- orthorhombic Rb$_2$Bi(IO$_3$)$_5$ in Aem2: DFT (r2SCAN) principal EFG component V$_{zz}$ at the Bi site 10.9 ×10²¹ V/m², EFG asymmetry parameter η at the Bi site 0.63, Bi NQCC (absolute value) 111 MHz, maximum bismuth nuclear quadrupole resonance (NQR) frequency 18.0 MHz
- tetragonal La$_2$Rh$_4$Sn$_3$Sb (lanthanum rhodium tin antimonide) in P$\bar{4}$m2: DFT (r2SCAN) (remark: metallic, and in good metals electrons carry most of the heat) bulk-to-shear modulus ratio 3.69, compressional wave velocity 4.29 km s⁻¹, transverse elastic wave velocity v$_t$ 1.92 km s⁻¹, average sound velocity 2.16 km s⁻¹, Debye characteristic temperature 230 K, minimum lattice thermal conductivity 0.58 W m-1 K-1
- Pd3Au3InAl2 in P-62m: DFT (r2SCAN) Pd 4d orbital occupancy per atom 9.4, centroid of the occupied Pd 4d PDOS (E$_F$ = 0) -2.93 eV, Au 5d orbital occupancy per atom 9.6, centroid of the occupied Au 5d PDOS (E$_F$ = 0) -5.23 eV, In 5s orbital occupancy per atom 1.2, centroid of the occupied In 5s PDOS (E$_F$ = 0) -6.49 eV
- tetragonal Sc$_3$SiC in P4/mbm: DFT (r2SCAN) colour parameter L* 72, a* (CIELAB colour) -1, colour coordinate b* 4, chroma (C*$_{ab}$) 4